Calculated properties

PBEsol ΔSCF on r²SCAN+rVV10 geometries gives a surface Hf atom (bonded to 5 F and 2 O, and to C of the adsorbate; 0.8 Å below the adsorbate-free surface's top heavy atom) beside intact adsorbed MgCp2 on fluorinated (-111) surface of monoclinic HfO2 with 18.3 F atoms per nm² (0.76 nm⁻² coverage) (remark: its lab check passed, but had no case like this; the surface is metastable, as it has a lower form; partly dissociated, with a bond stretched by over 18%; a bond of the surface opens; less sure, as electrons probably drifted into a level that the hole pulls down; less sure for a transition metal in a compound) a Hf 4f7/2 CLS relative to the substrate component of 1.46 eV.
r²SCAN+rVV10 predicts that the band of the O-H stretch of hydrogen-bonded OH bonded to Mo (one mode per cell) at the reacting site before the step O-MoCl3(OH)* + H2O → O-MoCl2(OH)2* + HCl (earlier: MoCl5 binds at O-H and loses Cl as HCl, then H2O replaces the grafted group's Cl with OH, releasing HCl) on α-cristobalite SiO2(101) with 4.9 single silanols per nm² (1.6 nm² cell) (remark: such values missed their lab check in r2SCAN+rVV10; rough for a hydrogen-bonded group) has a ν_anh (Morse estimate) of 2755 cm-1.